Simulation summary

According to LDA, the (11-20) surface plane of Zr2S3 (R-3) (d_slab = 12.3 Å) has a calculated E_gap of 0.00 eV.
At the r²SCAN level, La2FeGe4 (Amm2) shows a calculated E_gap of 0.00 eV.
At the r²SCAN level, the (010) surface plane of Pt2AuZn6 (C2/m) (d_slab = 5.7 Å) shows a calculated E_gap of 0.00 eV.
At the HSE06 level, the (010) surface of Ti2VSi2Ge (Cmmm) (8.6 Å film) shows a calculated E_gap of 0.00 eV.
According to HSE06, FeSi4As4 (P1) has a calculated E_gap of 1.66 eV.
According to BLYP, Mg5Sn2 (Ibam) has a calculated E_gap of 0.00 eV.
According to r²SCAN, the (110) surface plane of BaMg3 (Fm-3m) (d_slab = 11.0 Å) has a calculated E_gap of 0.00 eV.
At the HISS level, GdPd2Ge2 (Fmmm) shows a calculated E_gap of 0.00 eV.
According to HSE06, the (10-11) surface plane of YScO3 (R-3) (d_slab = 9.1 Å) has a calculated E_gap of 4.20 eV. In experiments on YScO3 (phase not stated), the band gap is 5.8 eV (film, co-sputtered on Ge).
At the r²SCAN level, the (001) surface plane of TiMnO4 (P2/c) (d_slab = 7.3 Å) (remark: not the ground state) shows a calculated E_gap of 0.82 eV.
At the N12-SX level, CsAlH2 (Cmcm) shows a calculated E_gap of 1.49 eV.
According to HSE06, the (110) surface of cubic BaF2 (Fm-3m) (10.9 Å film) has a calculated E_gap of 7.23 eV. When bulk BaF2 (Fm-3m) is measured, the band gap is 10.5 eV.